Computed values

| Formula | Space group | System | Theory | Remark | Formation energy with Fermi level in mid gap [eV] |
|---|---|---|---|---|---|
| MgSiAsP | Cc | Gd on Mg's site, in the growth that favours it most | r²SCAN with HSE06 band edges | - | 1.78 |
| MgZnO2 | R-3m | Li on Mg's site, in the growth that favours it most | r²SCAN with HSE06 band edges | further charges may be stable | -0.26 |
| CdMgO2 | R3m | substitutional nickel on the magnesium site, under the most favorable growth conditions for the defect | r²SCAN with HSE06 band edges | further charges may be stable | 0.34 |
| zinc silicate phase II | - | substitutional cobalt on the zinc site, under the most favorable growth conditions for the defect | r²SCAN with HSE06 band edges | - | 0.24 |